DFT results

1. ring cleavage of surface-bound cyclo[C(C)CCHCHCHCH] to give the open-chain species CCHCHCHCHCC* on Ru(10-15): harmonic transition-state theory on rev-vdW-DF2 (remark: this method missed its lab check on barriers) log10 of the forward rate constant in s⁻¹ at 200 °C 4.8, log10 of the forward rate constant in s⁻¹ at 300 °C 6.3, log10 of the forward rate constant in s⁻¹ at 400 °C 7.4, decadic logarithm of the backward rate coefficient in s⁻¹ at 300 °C 8.4
2. reaction Mo(PhEt)2* → Mo(cyclo[C(CHCH3)CHCHCHCHCH])(PhEt)* + H* on Mo(110) precovered with 1.1 PhEt per nm², 1.75 nm² cell, PhEt: ethylbenzene: harmonic transition-state theory on rev-vdW-DF2 (remark: this method missed its lab check on clean surfaces' barriers; may be too fast, as any rise to the separated fragments isn't counted) log10 of the forward rate constant in s⁻¹ at 200 °C 11.8, log10 of the forward rate constant in s⁻¹ at 300 °C 12.0, log10 of the forward rate constant in s⁻¹ at 400 °C 12.2